DFT results

r2SCAN predicts that orthorhombic Fe<sub>8</sub>Co<sub>6</sub>MnNi in #69 has a mean Mn–neighbor distance (14 nearest neighbors) of 2.637 Å.